AlN (aluminum nitride) in P63mc, periodically ordered alloy containing 1 Sc_Al per 8 Al lattice sites, hexagonal wurtzite, P3m1-symmetric Al7ScN8 cell with no net charge, shear deformation in the (10-10)[-12-10] system, otherwise stress-free
functional: DFT (r2SCAN)
change in volume when sheared to 1.4% strain: 0.0 %
change in volume when sheared to 3.5% strain: 0.0 %
change in volume when sheared to 7% strain: -0.2 %
change in volume when sheared to 10.5% strain: -0.5 %
change in volume when sheared to 14% strain: -1.0 %
change in volume when sheared to 17.5% strain: -1.7 %

the reaction MoCp(CO)(NO)* → MoCp(CO)* + NO* on Mo(110)
functional: harmonic transition-state theory on rev-vdW-DF2
remark: this method missed its lab check on barriers; close to its periodic image, so may depend on the cell's size; an earlier saddle may be higher
log10 of the reverse rate coefficient in s⁻¹ per surface site at 300 °C, for unit coverages of the reacting species: 8.2

reaction SiHF2(SiH3) + H2O2 → SiHF2(OSiH3) + H2O in aqueous solution, 1 mol dm⁻³ in pure water, undissociated forms, no explicit solvent
functional: r2SCAN-D4/SMD//B3LYP-D4
remark: checked against only a few measurements
Gibbs free energy change for the reaction at 25 °C: -542.3 kJ/mol

Mg–Ar pair (neutral atoms, isolated), lowest-lying state found, rV(r)/(Z_1Z_2) in atomic units
functional: scalar-relativistic r2SCAN
remark: not checked against measurements
screening function Φ(R = 1.5 Å): 0.00536
screening function Φ(R = 1.6 Å): 0.00398
screening function Φ(R = 1.8 Å): 0.00226
screening function Φ(R = 2 Å): 0.00138
screening function Φ(R = 2.2 Å): 0.000898
screening function Φ(R = 2.4 Å): 0.000616

wurtzite GaN in P63mc, vacancy of Ga next to a vacancy of N, net spin 1 μB at charge +3 and 2 μB at charge +2
functional: hybrid DFT (HSE06)
remark: the spin is unsure; may be a broken-symmetry spin state
(+3/+2) thermodynamic transition level above the valence band edge: 0.12 eV
(+3/+2) thermodynamic transition level below the conduction band edge: 3.09 eV

bare Pt(111), reaction Si(nPr)(OMe)3 → Si(nPr)(OMe)2* + OMe* (Si(nPr)(OMe)3 = trimethoxy(propyl)silane), 1.07 nm² cell
functional: RPBE//r2SCAN+rVV10
remark: r2SCAN+rVV10 missed its lab check on barriers; its electronic state is in doubt
activation barrier relative to the adsorbed state: 1.27 eV
transition-state energy relative to the separated reactants: 2.16 eV

gas-phase reaction e + NbH → H⁺ + Nb + 2e
functional: PBE0-D3(BJ)//ωB97X-D3(BJ)
remark: not checked against measurements
thermodynamic threshold (T = 0 K): 16.19 eV

gas-phase reaction ReCl5 → ReCl4 + Cl
functional: r2SCAN-D4//PBE0-D3(BJ)
remark: a ground state's spin is unsure
BDE_298: 281.8 kJ/mol

gaseous InMeEt, name: ethyl(methyl)indium
functional: ωB97M-V//ωB97X-D3(BJ)
cation relaxation energy (E_relaxed − E_neutral geometry): -1.02 eV
anion relaxation energy (E_relaxed − E_neutral geometry): -0.38 eV

4H-SiC, substitutional Ga impurity at the Si site, energetically preferred configuration in each charge state
functional: DD-r2SCAN
remark: not checked against measurements
algebraically smallest eigenvalue of Pij, the elastic dipole tensor, in the -1 charge state with EF at the valence-band edge (positive if the crystal expands): 5.2 eV
elastic dipole P_mid (intermediate eigenvalue, positive for outward expansion of the crystal), charge -1, EF = VBM: 5.2 eV
elastic dipole tensor, max. principal value (q = -1, EF at VBM, > 0 for expansion): 9.2 eV

Ni–Tl pair (neutral atoms, isolated), lowest-lying state found, central collision (b = 0), energy in the centre-of-mass frame
functional: scalar-relativistic LDA
remark: not checked against measurements; lacks spin-orbit coupling, which matters here
closest-approach distance at 1 eV: 1.817 Å
closest-approach distance at 3 eV: 1.738 Å
closest-approach distance at 10 eV: 1.585 Å
closest-approach distance at 30 eV: 1.387 Å
closest-approach distance at 100 eV: 1.132 Å

beta-Si3N4, substitutional Sn impurity at the Si site, charge -1, spin 1/2, about Cs symmetry, nucleus: N with 2 Si at 1.67 to 1.69 Å and 1 Sn at 2.05 Å, 2.05 Å from the atom with the most spin, mean of 2 alike
functional: DD-PBE0 on HSE06 geometries
remark: this charge is never the stable one
¹⁴N isotropic hyperfine coupling constant: 50.1 MHz
¹⁴N anisotropic hyperfine constant b (A∥ = a + 2b): 5.72 MHz
¹⁴N nuclear quadrupole coupling constant: -1.90 MHz
site spin magnetisation (Voronoi-cell integration): 0.124 electrons

Ag_6/O-TiN(111) (full O layer on the next N sites), minimum-energy piled-up or vertical arrangement
functional: r2SCAN+rVV10
remark: an idealized termination
min. d(Ag–Ag), intracluster: 2.69 Å
shortest distance to a surface O atom: 2.25 Å
net Bader charge of the cluster: 1.41 e
cluster-projected net spin moment, Hirshfeld scheme: 0.0 Bohr magnetons
cluster adhesion energy referenced to the unrelaxed gas-phase cluster in its supported shape (positive means bound): 3.53 eV

otherwise H-saturated Si(110) surface, band of the Si-H stretch of SiH2 bonded to two Si (2 modes per cell) at the reacting site after the step Si2H6(g) → Si2H5* + H* (at two bonded surface atoms (bare Si and bare Si)), in-plane cell area of 1.3 nm²
functional: DFT (PBEsol)
remark: not checked against measurements; the product may have lower forms; rough, from few k-points
integrated IR absorption intensity per cell, summed over both in-plane polarisations: 140 km/mol

TaN (tantalum nitride) in Fm-3m, (100) facet, 15.4 Å slab, cut between atomic planes 2.20 Å apart, with Ta and N outermost on both sides, reconstructed in a cell of 4.40 × 4.40 Å, for the Ta atom 0.36 Å below the outermost atom
functional: DFT (r2SCAN)
remark: in r2SCAN the structure is unstable, or nearly so, even before it's strained; may depend on the slab's thickness; r2SCAN probably overstates the clean faces' magnetism
q_Bader: 1.86 e
minimum Ta-N distance: 2.08 Å

amorphous In-Ga-Zn oxide (In:Ga:Zn = 5:1:6), In atom (bonded to 5 O; 3.72 Å from the defect) at an O vacancy holding two H (charge +2; as one H on metal and a hydroxyl; the missing O was bonded to 1 In and 3 Zn; nearest metals Zn at 1.8 Å, In at 2.0 Å, Zn at 2.4 Å, Zn at 2.4 Å and In at 3.6 Å)
functional: DFT (r2SCAN)
remark: such values missed their lab check, which had only other elements; a learned potential made the glass; includes a lasting rearrangement of the glass
¹¹⁵In quadrupolar coupling constant C_Q: 108 MHz
asymmetry parameter of the nuclear quadrupole interaction: 0.18